According to r2SCAN, VMoCr2 [F-43m] has a volume magnetization μ<sub>0M</sub> of 0.017 T and a spin polarization at E<sub>F</sub> of -13 %.

According to r2SCAN+rVV10, Ba<sub>5</sub>SnS<sub>6</sub> [C2/m] has a bulk modulus of 48 GPa.

At the r2SCAN level, Mg<sub>5</sub>Pd<sub>6</sub>Pt [Immm] shows a volume per atom of 15.5 Å³/atom.

At the r2SCAN level, CsMg2Zn2P3 [Pmmm] shows a hole effective mass along [100] of 0.43 m_e, a m<sub>h</sub>* (∥ b) of 2.1 m_e and an effective hole mass along the crystallographic c axis of 2.3 m_e.

According to r2SCAN, Eu<sub>2</sub>TiSbO<sub>7</sub> [Ima2] has a Eu-projected spin moment magnitude from a calculation with spin-orbit coupling of 6.25 μ_B and a total m<sub>s</sub> (with SOC) of 12.95 μB per formula unit.

According to r2SCAN+U, W<sub>2</sub>(PO<sub>4</sub>)<sub>3</sub> [R-3] has a 5d orbital population per W atom (occupied states) of 3.4, a normalized first moment of the occupied W 5d projected density of states about the VBM of -4.83 eV, a 3p orbital population per P atom (occupied states) of 1.0, a normalized first moment of the occupied P 3p projected density of states about the VBM of -7.15 eV, a 2p orbital population per O atom (occupied states) of 5.0 and a normalized first moment of the occupied O 2p projected density of states about the VBM of -4.91 eV.

According to r2SCAN, La<sub>3</sub>RhAuO [P2<sub>1</sub>/m] has a Drude plasma energy ħΩ_p of 1.88 eV, a v<sub>F</sub>,rms of 2.59 ×10⁵ m/s, a figure of merit ρ<sub>0λ</sub> of 39.5 ×10⁻¹⁶ Ω m², a minimum plasma frequency of 1.47 eV, a maximum plasma frequency of 2.16 eV and a resistivity–mean free path product along the best axis of 31.5 ×10⁻¹⁶ Ω m².

At the r2SCAN+U level, CoF3 [C222] shows an electron effective mass along a of 38 m_e.

At the r2SCAN+rVV10 level, Fe<sub>4</sub>Te<sub>3</sub>S [P4mm] shows an E<sub>form</sub> of -0.21 eV per atom.

At the r2SCAN shifted to the HSE06 gap level, La<sub>2</sub>Si<sub>4</sub>CN<sub>6</sub> [Pnma] shows a refractive index along the a axis at 589 nm of 2.37, a refractive index n<sub>b</sub> at 589 nm of 2.38 and a refractive index along the c axis at 589 nm of 2.43.

At the r2SCAN level, Sc4SeS3 [Pm-3m] shows a mean Bader atomic volume of scandium of 11.0 Å3, a mean Bader atomic volume of selenium of 27.0 Å3 and a mean Bader atomic volume of sulfur of 25.4 Å3.

At the r2SCAN level, La<sub>2</sub>Mn<sub>3</sub>Ge<sub>5</sub> [Ibam] shows a density of states at the Fermi level of 0.45 per eV per atom.